First-principles data

Q: What does DFT (r2SCAN) give for interstitial Ru in monoclinic HfO2 in P21/c (net spin 0 μB at charge 0 and 1 μB at charge -1, in a metastable form at charge 0) (remark: a lower electronic state was found; one charge is never the lowest (negative U); such energies were too low in their lab check)?
A: The vertical optical transition energy for electron ionization at q = -1 is 2.53 eV.